{"compound": "YCuO3", "space_group": "Pnma", "method": "DFT (r2SCAN)", "theoretical direct gap E_g^dir [eV]": 0.57}
{"compound": "tetragonal dinickel boride", "space_group": "I4/mcm", "system": "(112) surface, NSP calculation", "method": "DFT (r2SCAN)", "surface energy [J m⁻²]": 2.51}